formula  system  theory  remark  isotropic part of the 14N hyperfine tensor at the atom with the largest spin, charge state 0 [MHz]
N replacing O near the interface of an amorphous Al2O3 layer on amorphous InGaZnO4  d = 2.6 Å from interface 2 into a-Al2O3, local coordination 2 × Al  HSE  one site in one model; this method missed its lab check  28.9